Calculated properties

When Gd2H4Te (space group R-3m, No. 166) is calculated with r2SCAN, the shortest Gd–H bond length is 2.25 angstrom and the shortest Gd–Te bond length is 3.15 angstrom.
We ran r²SCAN+U on Lu3U2O10 (space group C2/m) and found that its shortest U–O bond length is 2.16 angstrom and its shortest Lu–O bond length is 2.29 angstrom.
We ran r2SCAN on ZrNbMn (space group Imma) and found that its smallest manganese–manganese separation d_min is 2.65 angstrom, its smallest niobium–niobium separation d_min is 2.68 angstrom and its shortest Zr–Nb bond length is 3.12 angstrom.
When CaAgP3O9 (space group P-1, No. 2) is calculated with r2SCAN, the shortest P–O bond length is 1.48 angstrom, the shortest Ca–O bond length is 2.35 angstrom and the shortest Ag–O bond length is 2.38 angstrom.
We ran r²SCAN+rVV10 on Cs8In2O7 (space group P2_1/c, No. 14) and found that its shortest In–O bond length is 2.06 angstrom and its shortest Cs–O bond length is 2.81 angstrom.
We ran r2SCAN on Sc3Ir2Cu (space group Cmmm) and found that its shortest Sc–Ir bond length is 2.78 angstrom and its shortest Sc–Cu bond length is 2.79 angstrom.
When Ag2(NH3)4SO4 (space group P-42_1c, No. 114) is calculated with r²SCAN+rVV10, the shortest N–H bond length is 1.02 angstrom, the shortest O–S bond length is 1.48 angstrom and the shortest Ag–N bond length is 2.11 angstrom.
When Pt5B (space group P2_1/c, No. 14) is calculated with r2SCAN, the shortest Pt–B bond length is 2.07 angstrom.